Simulation summary

DFT-r2SCAN predicts that CaVN<sub>2</sub> (space group P2<sub>1</sub>/m, monoclinic) has a calculated minimum direct band gap of 0.37 eV.